Simulation summary

Task: estimate the r2SCAN meta-GGA result for ordered GaTe0.25Se0.75 [#8].
Answer: magnetic moment 0.00 μB per atom

Task: estimate the r2SCAN meta-GGA result for Pr3RuSi3 (praseodymium ruthenium silicide) [#12] (remark: 4f moments left out).
Answer: magnetic moment 0.00 μB per atom

Task: estimate the r2SCAN meta-GGA result for Li4MgSi (lithium magnesium silicide) [#191].
Answer: magnetic moment 0.00 μB per atom

Task: estimate the r2SCAN meta-GGA result for Y3Si4 (yttrium silicide) [#71].
Answer: magnetic moment 0.00 μB per atom

Q: What does r²SCAN+rVV10 give for Sn2Zn2Sb3P [#5]?
A: The magnetic moment is 0.00 μB per atom.

Q: What does HSE06 hybrid DFT give for FeMnBiSrO6 [#146]?
A: The magnetic moment is 0.80 μB per atom.

Q: What does r2SCAN meta-GGA give for SmTaO4 [P2/c] (remark: 4f moments left out)?
A: The magnetic moment is 0.00 μB per atom.

Q: What does HSE06 hybrid DFT give for CaAl2P2 [P63/mmc]?
A: The magnetic moment is 0.00 μB per atom.

Task: estimate the r2SCAN meta-GGA result for Sr4CdO5 (strontium cadmium oxide) [#166].
Answer: magnetic moment 0.00 μB per atom

Task: estimate the r2SCAN meta-GGA result for beta-Pd2As.
Answer: magnetic moment 0.00 μB per atom

Q: What does vdW-DF3-opt2 give for La2PBr2 [#164]?
A: The magnetic moment is 0.00 μB per atom.

Q: What does HSE06 hybrid DFT give for AgTa2Te4 [Pm]?
A: The magnetic moment is 0.00 μB per atom.